First-principles data

compound; symmetry; theory; result
Cs3RbAuBr3; Amm2, No. 38; PBEsol; "VRH shear modulus G 5.61 GPa; Young's modulus (Voigt–Reuss–Hill average) 14.57 GPa; Γ-point frequency of the computational cell's topmost phonon branch 84.89 cm-1; mixing enthalpy with respect to Cmmm Cs4AuBr3 and Cmmm Rb4AuBr3 3.436 meV per atom; ν (Hill average) 0.300; polycrystalline longitudinal sound velocity 2.144 km s⁻¹"
Cu2ZnIn2Se2S3; Cm, No. 8; SevenNet-0 (machine-learned potential); "VRH shear modulus G 18.06 GPa; Young's modulus (Voigt–Reuss–Hill average) 48.74 GPa; Γ-point frequency of the computational cell's topmost phonon branch 280.4 cm-1; mixing enthalpy with respect to Cm Cu2ZnIn2S5 and Cm Cu2ZnIn2Se5 3.393 meV per atom; ν (Hill average) 0.349; polycrystalline longitudinal sound velocity 3.982 km s⁻¹"